{"compound": "Mg1 O4 Si1 Zn1", "space_group": "Imma", "method": "GGA-PBE", "reciprocal of the direction-averaged inverse hole effective mass [m_0]": 1.163}
{"compound": "NaCl-type barium oxide", "method": "PW91", "reciprocal of the direction-averaged inverse hole effective mass [m_0]": 1.035}